Calculated properties

With PBE, we obtain for SnGeSi6 (R3m) (+2.4% biaxial strain in the (0001) plane) an ε⊥ (normal to the (0001) plane) of -0.993 %. With PBE, we obtain for Si9Ge3N16 (P1) (-0.5% biaxial strain in the (100) plane) a volume per atom of 11.1 Å^3/atom.